First-principles data

formula  system  functional  remark  ¹⁷O QCC (C_Q) [MHz]  electric-field-gradient (EFG) asymmetry η
low-density non-crystalline InGaZnO$_{4}$ (mass density 5.53 g/cm³)  O atom (neighbours Ga at 1.82 Å (which has 4 O), Zn at 1.96 Å (4 O), In at 2.05 Å (5 O); 3.49 Å from the defect) at an O vacancy holding one H (charge +1; as H on metal; the missing O was bonded to 1 Ga and 2 Zn; nearest metals Ga at 1.7 Å, Zn at 1.8 Å, Zn at 2.4 Å, Zn at 3.3 Å and Zn at 3.4 Å)  LAK on r2SCAN geometries  such values missed their lab check; a learned potential made the glass; the sign means little, as η is near 1  3.54  0.87